Co2Pd3Ni (11-20) surface in No. 156, 6.6 Å slab by DFT (PBEsol) => surface energy per unit area 2.1 J/m^2
ScHfN (11-20) surface in No. 156, 8.0 Å slab by HISS (remark: doubtful: it includes the strain energy of another functional's geometry) => surface energy per unit area 1.9 J/m^2
HfIrCoIn (110) surface in No. 216, 9.0 Å slab by HSEsol (remark: doubtful: it includes the strain energy of another functional's geometry) => surface energy per unit area 2.1 J/m^2
FePdNi3 in P-1, (001) surface, 10.7 Å film by PET-OMat-S (machine-learned potential) => surface energy per unit area 2.5 J/m^2
Pb2CdTe3 in Immm, (001) surface, 13.2 Å film by PET-OMat-S (machine-learned potential) => surface energy per unit area 0.2 J/m^2
SrMgPd (100) surface in No. 62, 11.3 Å slab by mBEEF (remark: doubtful: it includes the strain energy of another functional's geometry) => surface energy per unit area 0.8 J/m^2
TiCo2NiSi2 in P21/m, (010) surface, 3.6 Å film by r2SCAN meta-GGA => surface energy per unit area 2.3 J/m^2
Ni3Sn-type UPt3 (0001) surface, 7.4 Å slab by rVV10 => surface energy per unit area 1.6 J/m^2